Simulation summary

Compound	Symmetry	System	Theory	Cell spin magnetic moment [μ_B]	Largest local magnetic moment (spin contribution) [μ_B]
tetragonal BaF5Y	P4/mmm, #123	Ti_Y center, 1/4 substitution	DFT (r2SCAN)	1	0.925
β-bismuth monoiodide	C2/m, #12	neutral V_I center (site 1 of 2), supercell size: 24 atoms	HSEsol	1	0.170